Calculated properties

formula & space group & system & functional & remark & result \\
\hline
cubic silicon disulfide & Pa-3, #205 & - & PET-OMat-S+D3(BJ) (machine-learned potential) & - & ΔE relative to C2/m 227.7 meV atom⁻¹ \\
tetragonal germania & I41/amd, #141 & - & PBEsol & doubtful: two programs disagree under PBEsol & ΔE relative to C2/m -62.19 meV atom⁻¹ \\
cubic carbon & Fd-3m, #227 & - & LDA & doubtful: it includes the strain energy of another functional's geometry & ΔE relative to C2/m -181.7 meV atom⁻¹ \\
monoclinic niobium diarsenide & C2/m, #12 & C2 starting geometry & HSE06 & doubtful: it includes the strain energy of another functional's geometry & ΔE relative to C2/m -0.07 meV atom⁻¹ \\
monoclinic PdSnSe4 & P21/c, #14 & - & r²SCAN & doubtful: it includes the strain energy of another functional's geometry & ΔE relative to C2/m 154.4 meV atom⁻¹ \\
AsSb & P63mc & - & HSE06+D3(BJ) & doubtful: it includes the strain energy of another functional's geometry & ΔE relative to C2/m 294.4 meV atom⁻¹ \\
monoclinic NaSbS2 & C2/c & started as C2/c & PBEsol+D3(BJ) & doubtful: it includes the strain energy of another functional's geometry & ΔE relative to C2/m 9.84 meV atom⁻¹ \\
Cs3RhF6 & Fm-3m & - & r²SCAN & - & ΔE relative to C2/m 5.44 meV atom⁻¹ \\
trigonal PbAs & P-3m1, #164 & - & r²SCAN & doubtful: it includes the strain energy of another functional's geometry & ΔE relative to C2/m 145.6 meV atom⁻¹ \\
orthorhombic PdSi2 & Pnnm, #58 & - & RPA@r2SCAN & - & ΔE relative to C2/m -63.52 meV atom⁻¹ \\
1T-titanium disulfide & P-3m1, #164 & - & PET-OMat-S (machine-learned potential) & doubtful: it includes the strain energy of another functional's geometry & ΔE relative to C2/m -154.2 meV atom⁻¹ \\
rhombohedral scandia & R-3, #148 & - & rigid-ion Morse (force field) & - & ΔE relative to C2/m 12.51 meV atom⁻¹ \\
orthorhombic CaCu2Sn2 & Cmcm, #63 & - & LDA & doubtful: it includes the strain energy of another functional's geometry & ΔE relative to C2/m 45.27 meV atom⁻¹ \\
orthorhombic RhCu5 & Amm2, #38 & - & LAK & doubtful: it includes the strain energy of another functional's geometry & ΔE relative to C2/m 24.47 meV atom⁻¹ \\
trigonal YCuS2 & P3m1, #156 & - & optB86b-vdW & doubtful: it includes the strain energy of another functional's geometry & ΔE relative to C2/m 2.42 meV atom⁻¹ \\
tetragonal silica & I41/amd, #141 & - & r²SCAN & - & ΔE relative to C2/m 15.79 meV atom⁻¹ \\
hexagonal AsS2 & P63/mmc, #194 & - & MS0 & doubtful: it includes the strain energy of another functional's geometry & ΔE relative to C2/m 432.2 meV atom⁻¹ \\
perovskite LuGaO3 & Pnma, #62 & - & PBEsol & - & ΔE relative to C2/m -112.0 meV atom⁻¹ \\
hexagonal cobalt monogermanide & P63/mmc, #194 & starting from the P63/mmc structure & PET-OMat-S (machine-learned potential) & - & ΔE relative to C2/m 49.05 meV atom⁻¹ \\
rhombohedral RhCo & R-3m, #166 & - & MACE-MPA-0 (machine-learned potential) & - & ΔE relative to C2/m 13.22 meV atom⁻¹ \\
InSb & Cmcm & - & HSE06 & doubtful: it includes the strain energy of another functional's geometry & ΔE relative to C2/m -141.9 meV atom⁻¹ \\
low-temperature monoclinic barium bismuthate & P21/c, #14 & - & PBEsol & - & ΔE relative to C2/m -0.59 meV atom⁻¹; DOS within ~0.4 eV of EF 0.109 states/eV per atom \\
LaO2 & Fm-3m & - & RPA@r2SCAN & doubtful: a missing or small moment may come from starting with too little spin, or none & ΔE relative to C2/m 332.6 meV atom⁻¹ \\
orthorhombic chromium diarsenide & Pnnm, #58 & - & rSCAN & not the ground state; doubtful: it includes the strain energy of another functional's geometry & ΔE relative to C2/m -188.8 meV atom⁻¹ \\